Simulation summary

r2SCAN meta-GGA predicts that CaMg6La (space group #187) has a length of lattice vector a of 6.935 Å and a cell parameter along the c axis of 5.257 Å.